DFT results

## reaction Hf(CH3O)(MeCp)2(CH3)(NH3)* → Hf(CH3O)(MeCp)2(NH3)* + CH3* on Hf/N-terminated HfN(100)
rev-vdW-DF2 results
Hf-C distance in the transition state (breaking bond): 4.22 Å
magnitude of the transition state's imaginary frequency (rigid slab): 246 cm-1
net Bader charge on the adsorbate in the transition state: -1.94 e
zero-point correction to the forward barrier: -0.10 eV